| Crystal | Symmetry | Method | Remark | Total magnetic moment per atom [μ_B/atom] |
|---|---|---|---|---|
| Co1 N2 Re7 | P-6m2, No. 187 | r2SCAN | - | 0.00 |
| Cs1 Li5 Se3 | P4/nmm, No. 129 | PBE | - | 0.00 |
| Ba3 N2 O1 Zn1 | P4/mmm, No. 123 | r2SCAN | - | 0.00 |
| NaZnSb | P63mc | HSE06 | - | 0.00 |
| Ge1 Mn2 Rh3 | P-3m1, No. 164 | r2SCAN | - | 1.52 |
| ScSn2NbO6 | Imm2 | PBEsol | - | 0.00 |
| Al1 Co1 O4 Sc1 | Imma, No. 74 | r2SCAN+U | - | 0.00 |
| CsH4IF4 | I-42m | PBE | - | 0.00 |
| ThCoB4 | Cmmm | r2SCAN | - | 0.00 |
| Cl4 La3 Lu1 O4 | I4mm, No. 107 | HSE06 | - | 0.00 |
| Ge1 Hg1 Li2 O4 | I-42m, No. 121 | r2SCANh | - | 0.00 |
| Cs2SnI6 double perovskite | - | r2SCAN+rVV10 | - | 0.00 |
| Ge1 Hf1 Ir1 | P-62m, No. 189 | r2SCAN | - | 0.00 |
| Cl4 Li2 Zn1 | I-4, No. 82 | PBE | - | 0.00 |
| Br5 Nb1 | P63/mmc, No. 194 | HSE06+D3 | - | 0.00 |
| C3 Lu4 | I-43d, No. 220 | r2SCAN | - | 0.00 |
| Li4GdAs2 | R-3m | r2SCAN+rVV10 | - | 1.10 |
| Al3 C5 Zr3 | P-6m2, No. 187 | PBEsol | - | 0.00 |
| EuSO4 | Pnma | r2SCAN | the magnetic order is undecided | 1.17 |
| Al1 Cl6 Mo1 | R-3, No. 148 | r2SCAN+U+rVV10 | - | 0.00 |
| Ca1 La1 Te2 | Pmmn, No. 59 | PBE | - | 0.00 |
| CsSmCdTe3 | Cmcm | r2SCAN | 4f moments left out | 0.00 |
| B2 Co5 Mn1 Ti2 | P4/mbm, No. 127 | PBE | - | 0.51 |
| Au1 Cl2 Cs1 | Cccm, No. 66 | r2SCAN+rVV10 | - | 0.00 |